Computed values

When a sodium substitutional on magnesium next to a sodium substitutional on magnesium (Na_Mg–Na_Mg) in magnesia (charge 0, spin 1, about D2h symmetry, nucleus: Mg with 6 O at 2.07 to 2.20 Å, 4.5 Å from the atom with the most spin, mean of 4 alike) is calculated with DD-PBE0 on HSE06 geometries (remark: HSE06, which gave the structure, may spread the hole too far), the ²⁵Mg quadrupolar coupling constant C_Q is 3.43 MHz and the net spin within the atom's Voronoi cell is 0.001 electrons. When O substituting for N at the Σ13 (510)[001] symmetric tilt grain boundary in rock-salt TiN (Γ = 1/0.91 atoms/nm²) is calculated with PBEsol (remark: not checked against measurements), the solute-induced change in the work of separation per solute atom in the Rice-Wang model, lowest-energy site on either fracture surface (negative = embrittling) is -0.34 eV. When O_i near the interfaces of the HfO2/SiO2/Si(110) stack (1.6 Å into the amorphous HfO2 from interface 3, the second interface of SiO2 with HfO2, bonded to 2 Hf + 1 O at charge 0, bonded to 3 Hf at charge -2) is calculated with HSE06 (remark: one site in one model; one charge is only metastable; the defect moves or rebonds away from this site; its depth differs with its charge; this method missed its lab check; includes rebonding), the ΔQ = (Σ m_i ΔR_i²)^½ between charge states -1 and -2 is 13.1 amu^½ Å. We ran RPBE on sodium at the coincidence-lattice interface of copper (111) with the nitrogen-terminated (111) face of TiN (one solute per 0.66 nm² of interface, lattice-matched at 4:3 surface cells with a 30° twist, mismatch strain of -2.4% and -2.4% taken up by TiN) (remark: the same calculation in r2SCAN missed its lab check; an idealized interface, with no sites tried inside the TiN; the two sides sheared, so it depends on the coverage) and found that its Rice-Wang change in work of separation per solute atom, solute on the TiN fracture surface (negative if embrittling) is -2.40 eV. When a bismuth substitutional on sulfur (Bi_S) in hexagonal cadmium(II) sulfide is calculated with r2SCAN+rVV10, the shortest Bi–S bond length, q = +3 is 2.78 Å, the displacement of Bi from the lattice site in charge state +3 is 2.22 Å, the shortest Bi–Cd bond length, q = +1 is 2.84 Å and the displacement of Bi from the lattice site in charge state +1 is 0.06 Å. When N interstitial at the Σ5 (310)[001] symmetric tilt GB in fcc Cu (GB coverage of one N atom per 0.20 nm², uniaxial strain along the GB normal at 0 K with no lateral strain, 40-site bicrystal supercell, shortest dimension 3.6 Å, 12 Å between GBs, zero strain at the solute-free bicrystal length, positive in tension) is calculated with r2SCAN (remark: not fully relaxed), the σ_n at ε = 16.5% is 8.2 GPa and the σ_n at ε = 18% is 8.8 GPa. When a magnesium substitutional on indium next to a titanium substitutional on indium (Mg_In–Ti_In) in bixbyite indium sesquioxide (charge +1, spin 1/2, on the In site with 6 O at a mean 2.18 Å and the In site with 6 O at a mean 2.19 Å, about C1 symmetry, nucleus: In with 6 O at 2.10 to 2.48 Å, 4.6 Å from the atom with the most spin) is calculated with PBEsol on HSE06 geometries (remark: a lower, rearranged state exists; the isotropic part lacks core polarization), the Fermi contact hyperfine parameter a of ¹¹⁵In is -71.7 MHz and the ¹¹⁵In anisotropic HF coupling A_aniso (A∥ = A_iso + 2A_aniso) is 3.28 MHz. We ran r2SCAN on a ruthenium substitutional on titanium (Ru_Ti) in rhombohedral barium titanium oxide and found that its shortest Ru–O bond length, q = +1 is 1.94 Å, its displacement of Ru from the lattice site in charge state +1 is 0.11 Å, its shortest Ru–O bond length, q = 0 is 1.92 Å, its displacement of Ru from the lattice site in charge state 0 is 0.12 Å, its shortest Ru–O bond length, q = -1 is 2.05 Å and its displacement of Ru from the lattice site in charge state -1 is 0.18 Å.